First-principles data

Within r2SCAN meta-GGA, rutile TaO₂ (P4₂/mnm, tetragonal) (remark: without LO-TO splitting) is found to have a highest-frequency Γ mode without LO–TO splitting of 706 cm⁻¹.